DFT results

crystal; space group; case; method; remark; substitution energy [eV]
InVO4-V; -; Nb_V defect, 1 in 4; hybrid DFT (HSE06); doubtful: it includes the strain energy of another functional's geometry; -1.83
HfNb2C2; C2/m; Na substituting for Hf, 1 in 7; r2SCAN+SOC; doubtful: it includes the strain energy of another functional's geometry; 4.37